Computed values

Formula & Case & Method & Result \\
\hline
S/Cu(111) at a coverage of 6.1 atoms/nm² & recoil ejection of S from the surface, kick along the outward normal to the S atom, which has 3 S-Cu bonds to the surface and is outermost, 0.66 nm² cell at 0 K, one trajectory after a recoil of 4.769 eV & r²SCAN molecular dynamics & height gained by the sulfur atom after 10.08 fs 0.51 angstrom; height gained by the sulfur atom after 23.26 fs 1.04 angstrom; height gained by the sulfur atom after 42.09 fs 1.56 angstrom; height gained by the sulfur atom after 67.07 fs 2.05 angstrom; height gained by the sulfur atom after 101.04 fs 2.55 angstrom \\
monoclinic HfO₂ (1̄11) surface, originally unterminated, in which S replaces O at 0.8 per square nanometre & recoil ejection of S from the surface, kick along the outward normal to the S atom, which has 3 S-Hf bonds to the surface and is outermost, 1.31 nm² cell at 0 K, one trajectory after a recoil of 8.819 eV & r²SCAN molecular dynamics & height gained by the sulfur atom after 7.54 fs 0.54 angstrom; height gained by the sulfur atom after 15.91 fs 1.07 angstrom; height gained by the sulfur atom after 24.18 fs 1.51 angstrom; height gained by the sulfur atom after 36.7 fs 2.04 angstrom; height gained by the sulfur atom after 52.91 fs 2.56 angstrom; height gained by the sulfur atom after 70.91 fs 3.06 angstrom \\
bare zinc-blende ZnS(110) & recoil ejection of S from the surface, kick along the outward normal to the S atom, which has 4 S-Zn bonds to the surface and lies 2.05 Å below the highest atom, 1.22 nm² cell at 0 K, one trajectory after a recoil of 10.14 eV & r²SCAN molecular dynamics & height gained by the sulfur atom after 7.01 fs 0.54 angstrom; height gained by the sulfur atom after 14.68 fs 1.07 angstrom; height gained by the sulfur atom after 23.01 fs 1.57 angstrom; height gained by the sulfur atom after 32.09 fs 2.04 angstrom; height gained by the sulfur atom after 43.26 fs 2.53 angstrom; height gained by the sulfur atom after 56.77 fs 3.04 angstrom \\